Simulation summary

DFT (r2SCAN) predicts that β-molybdenum diboride has a reflectance (450 nm) of 42 %, a reflectance (550 nm) of 46 %, a reflectance (633 nm) of 49 % and a reflectance (650 nm) of 50 %.
r²SCAN+rVV10 predicts that C10H12N4O5S (P1) has an elastic constant (C24) of 3.8 GPa, an elastic constant (C25) of -1.2 GPa, an elastic constant (C26) of -6.6 GPa, an elastic constant (C34) of 4.0 GPa, an elastic constant (C35) of 4.0 GPa and an elastic constant (C36) of 3.4 GPa.